{"compound": "trigonal AlW2", "space_group": "No. 164", "system": "(11-20) surface plane, film thickness 13.3 Å", "method": "MS-PBEl", "electronic density of states near the Fermi level (within about 0.2 eV) [states/eV per atom]": 0.634}
{"compound": "tetragonal Rh4NbHf5", "space_group": "No. 123", "system": "(110) surface plane, film thickness 9.3 Å", "method": "r2SCAN meta-GGA", "electronic density of states near the Fermi level (within about 0.2 eV) [states/eV per atom]": 0.730}
{"compound": "orthorhombic AgAu5Sc6", "space_group": "No. 65", "system": "(010) surface plane, film thickness 7.2 Å", "method": "HSE06 hybrid DFT", "electronic density of states near the Fermi level (within about 0.2 eV) [states/eV per atom]": 0.728}
{"compound": "rhombohedral AlAg6", "space_group": "No. 148", "system": "(0001) surface plane, film thickness 9.3 Å", "method": "DFT (PBEsol)", "electronic density of states near the Fermi level (within about 0.2 eV) [states/eV per atom]": 0.323}
{"compound": "tetragonal Al3NiRu2", "space_group": "No. 123", "system": "(110) surface plane, film thickness 8.4 Å", "method": "r2SCAN meta-GGA", "electronic density of states near the Fermi level (within about 0.2 eV) [states/eV per atom]": 0.689}
{"compound": "tetragonal Ga2CuPdCa", "space_group": "No. 119", "system": "(100) surface plane, film thickness 4.2 Å", "method": "HISS", "electronic density of states near the Fermi level (within about 0.2 eV) [states/eV per atom]": 0.443}
{"compound": "TiNbMoZn", "space_group": "P4mm", "method": "r2SCAN meta-GGA", "electronic density of states near the Fermi level (within about 0.2 eV) [states/eV per atom]": 0.815, "Fermi-surface average of vF [10⁵ m/s]": 2.868}
{"compound": "hexagonal ZnBaSi", "space_group": "No. 194", "method": "HSE06 hybrid DFT", "electronic density of states near the Fermi level (within about 0.2 eV) [states/eV per atom]": 0.162}
{"compound": "tetragonal Al5PtRh4", "space_group": "No. 123", "system": "(110) surface plane, film thickness 6.2 Å", "method": "BEEF-vdW", "electronic density of states near the Fermi level (within about 0.2 eV) [states/eV per atom]": 0.467}
{"compound": "SrMg4Ga2", "space_group": "Cmmm", "system": "(100) surface, 9.0 Å film", "method": "r2SCAN+SOC", "remark": "doubtful", "electronic density of states near the Fermi level (within about 0.2 eV) [states/eV per atom]": 0.443}
{"compound": "tetragonal Cr8W", "space_group": "No. 139", "method": "WC", "electronic density of states near the Fermi level (within about 0.2 eV) [states/eV per atom]": 0.650}
{"compound": "Sr2Au", "space_group": "Pnnm", "system": "(001) surface, 6.7 Å film", "method": "r2SCAN+SOC", "electronic density of states near the Fermi level (within about 0.2 eV) [states/eV per atom]": 0.759}
{"compound": "trigonal AgCo3Ir2", "space_group": "No. 156", "system": "(11-20) surface plane, film thickness 4.0 Å", "method": "r2SCAN meta-GGA", "electronic density of states near the Fermi level (within about 0.2 eV) [states/eV per atom]": 0.640, "spin polarization ratio near the Fermi energy [%]": -31.44, "maximum local spin moment [μB]": 2.184}
{"compound": "PdSc2Si2", "system": "(100)-oriented film, approximately 13 Å thick, indexed in the ordered unit cell, with Mg on the outermost Sc sites", "method": "HSE06 hybrid DFT", "electronic density of states near the Fermi level (within about 0.2 eV) [states/eV per atom]": 0.398}
{"compound": "Co2AuCuSn4", "space_group": "P-3m1", "system": "(10-10) surface, 3.5 Å film", "method": "r2SCAN meta-GGA", "electronic density of states near the Fermi level (within about 0.2 eV) [states/eV per atom]": 0.511, "spin polarization ratio near the Fermi energy [%]": 5.77, "maximum local spin moment [μB]": 1.935}
{"compound": "tetragonal In5YCa4", "space_group": "No. 123", "system": "(110) surface plane, film thickness 8.0 Å", "method": "HISS", "remark": "doubtful", "electronic density of states near the Fermi level (within about 0.2 eV) [states/eV per atom]": 0.599}